## CH2N(CH2)NH2* on Ir(111)
rev-vdW-DF2 results
smallest bond length between C of the adsorbate and Ir of the surface: 2.15 Å
smallest bond length between N of the adsorbate and Ir of the surface: 2.15 Å
length of the C–N bond in the adsorbed state: 1.44 Å
N–N bond length in the adsorbate: 1.44 Å